Y4AgAl3(110) surface (#123), film thickness 12.6 Å by PBEsol -> calculated band gap 0.00 eV
Co5CuGa4(110) surface (#123), film thickness 8.0 Å by r2SCAN+rVV10 -> magnetic moment 0.69 μB/atom
KCuS (#194), Ag dopant on a K site, 1 of 8 replaced by HSE06 (remark: doubtful: it includes the strain energy of another functional's geometry) -> substitution energy 2.29 eV
PdCu6 (#166), Pt dopant on a Cu site (site 3 of 3), 1 of 24 replaced by r2SCAN+SOC (remark: doubtful: it includes the strain energy of another functional's geometry) -> substitution energy -0.53 eV
AuAsO4(100) surface (#82), film thickness 15.1 Å by HSEsol+SOC -> electron affinity 5.69 eV
ordered WS0.5Se1.5 (#156), Cr dopant on a W site (site 4 of 4), 1 of 12 replaced by r2SCAN (remark: doubtful: it includes the strain energy of another functional's geometry) -> substitution energy 0.67 eV
YMnRuC2 (#119), Fe dopant on a Ru site, 1 of 5 replaced by PBEsol -> substitution energy -1.06 eV
W2SSe2Te (#156) by HSE06+D3(BJ) -> calculated widest gap near the Fermi level 0.923 eV, calculated gap between filled and empty levels 0.923 eV
Zr2TiPdNi3P4 (Pm) by HSE06 (remark: doubtful: it includes the strain energy of another functional's geometry) -> formation energy -1.08 eV/atom
Hg3STe2 (I-4m2), As substituting for S, 1 in 5 by AM05 (remark: doubtful) -> net spin moment of the cell 0.498 μB, largest spin moment on one atom 0.069 μB
IrIn8O8 (#139), neutral Ir-on-In antisite (site 1 of 2), 34-site supercell by r2SCAN -> density of states within about 0.4 eV of the Fermi level 0.047 states/eV per atom, net spin moment of the cell 0.000 μB, largest spin moment on one atom 0.000 μB
fergusonite LuNbO4 (C2/c), (010) surface, 5.4 Å film by PBEsol -> calculated band gap 3.91 eV
Mn2FeAs(110) surface (#216), film thickness 10.0 Å by LDA (remark: doubtful: it includes the strain energy of another functional's geometry) -> surface energy 2.12 J/m2
copper trifluoride, O dopant on a F site in a sheet, 1 of 24 replaced by PBEsol (remark: doubtful) -> electron affinity 8.68 eV
Na2CrMoO4 (#10), Sb dopant on a Mo site, 1 of 4 replaced by PBEsol (remark: doubtful: two programs disagree under PBEsol) -> density of states within about 0.4 eV of the Fermi level 0.118 states/eV per atom, spin polarisation near the Fermi level 31.75 %, net spin moment of the cell 15 μB
Ba3Ga2Al3 (#194), Li dopant on a Ga site, 1 of 8 replaced by HISS -> density of states within about 0.4 eV of the Fermi level 0.347 states/eV per atom
germanium(IV) sulfide (#122), Al dopant on a Ge site, dopant: Al, 10% by r2SCAN -> net spin moment of the cell 0.948 μB, largest spin moment on one atom 0.074 μB
CuAg3Bi2O6 (#7) by BEEF-vdW (remark: doubtful: it includes the strain energy of another functional's geometry) -> energy of mixing from Ag2BiO3 and Cu2BiO3 in the Pc structure 7.032 meV/atom
BaMgCu2(11-20) surface (#166), film thickness 6.8 Å by HSE06 (remark: doubtful: it includes the strain energy of another functional's geometry) -> surface energy 0.65 J/m2
Bi2Sb2Se3Te3, 2D sheet by HSE06 -> electron affinity 4.84 eV
ZnMoF6 (C2/m) by r2SCAN+rVV10 -> formation energy -2.62 eV/atom
Sr2HfPtO6 (#12), neutral missing Sr atom, 30-atom simulation cell, with respect to the elemental phases by MACE-MPA-0 (machine-learned potential) -> formation energy 6.72 eV
LaIr2GaGe (#129) by PBEsol -> elastic constant C33 221.7 GPa, elastic constant C44 54.24 GPa, Poisson's ratio (Hill average) 0.371, longitudinal speed of sound in a polycrystal 4.261 km/s, transverse speed of sound in a polycrystal 1.931 km/s, elastic Debye temperature 245.7 K
PdNi2InSb (#156) by optB86b-vdW -> density of states within about 0.4 eV of the Fermi level 0.533 states/eV per atom
Ca4PbTe5(100) surface (#139), film thickness 9.0 Å by r2SCAN -> electron affinity 3.15 eV
Ru3Co2Al5 (#10) by r2SCAN -> volume 12.5 Å³/atom
strontium monoaluminate (#5) by PBEsol -> lattice constant a 8.978 Å, lattice constant b 5.071 Å, lattice constant c 8.482 Å, density 3.544 g/cm³, mean distance to the nearest neighbour 1.862 Å, β of the conventional cell 93.72 °
K2NbCl6 (P4/mnc), neutral Nb vacancy, 36-atom cell by rev-vdW-DF2 -> density of states within about 0.4 eV of the Fermi level 0.480 states/eV per atom
Cd4SSe2Te (I-42m) by Stillinger-Weber (force field) (remark: without LO-TO splitting) -> highest zone-center phonon 346 cm-1
wurtzite-stannite Ag2ZnSiS4, B dopant on a Si site, 1 of 4 replaced by PBEsol -> calculated widest gap near the Fermi level 1.355 eV, calculated gap between filled and empty levels 0.000 eV [lab value: undoped Ag2ZnSiS4 (monoclinic, Pc): band gap = 3.28 eV (direct)]
Rh2Si(010) surface (#62), film thickness 7.8 Å by HSE06 -> calculated band gap 0.00 eV
RuIrO4(110) surface (#109), film thickness 11.2 Å by optB86b-vdW -> density of states within about 0.2 eV of the Fermi level 0.673 states/eV per atom